Simulation summary

InGa<sub>2</sub>As<sub>2</sub>Sb (P3m1, no. 156), uniaxially strained by +1.2% along [1-100] by MACE-MPA-0 (machine-learned potential) => cell volume per atom 28.1 A^3/atom
WMo6CrN8 (Pm) by DFT (PBEsol) => D(E) averaged from about 0.4 eV below to about 0.4 eV above E<sub>F</sub> 0.450 states/eV per atom
fcc Ag by SevenNet-0 (machine-learned potential) => isotropic shear modulus μ (Hill approximation) 15.75 GPa, Hill-averaged Young's modulus 44.67 GPa, elastic constant C<sub>11</sub> 104.2 GPa, elastic constant C<sub>12</sub> 84.41 GPa, elastic constant C<sub>44</sub> 21.49 GPa; vs measured: shear modulus = 27 GPa (isotropic), Young's modulus = 75 GPa (fcc), C11 = 124 GPa (A1, single crystal, 298 K, adiabatic), C12 = 89.4 GPa (single crystal), C44 = 43.7 GPa (single crystal)
Cs<sub>2</sub>AgGaCl<sub>6</sub> (P-3m1, no. 164), uniaxially strained by +2.4% along [0001] by HSE06@PBE => calculated lowest direct band-gap energy E<sub>dir</sub> 3.947 eV
Mg<sub>2</sub>CdZnTe<sub>4</sub> (P1, no. 1) by r2SCAN+D3(BJ)-ATM (remark: doubtful: it includes the strain energy of another functional's geometry) => formation energy from the elements -0.77 eV atom⁻¹
Sr2NbTiO6 (P4/mmm) by DFT-LDA => D(E) averaged from about 0.2 eV below to about 0.2 eV above E<sub>F</sub> 0.180 states/eV per atom
ZrSiC<sub>2</sub> (P6<sub>3</sub>mc, no. 186), uniaxially strained by -1.5% along [0001] by optB88-vdW => hole conductivity effective mass (directional harmonic mean) 0.706 m0
SnZnTe2 (Pmmn), at 4 GPa by rev-vdW-DF2 => cell volume per atom 25.7 A^3/atom